First-principles data

| Compound | Symmetry | Method | Result |
|---|---|---|---|
| tetragonal Y<sub>4</sub>HfN<sub>5</sub> (yttrium hafnium nitride) | I4 | r2SCAN | elongation of the Wulff shape 1; flatness of the equilibrium crystal habit 1.045; area-weighted mean surface energy from the Wulff construction 1.21 J m-2; energy of formation for a particle 5 nanometres in size -1.811 eV/atom; degree of sphericity of the equilibrium crystal habit 0.81 |
| Zn8MnTa15N32 | P1 | r2SCAN | formation energy -0.93 eV/atom |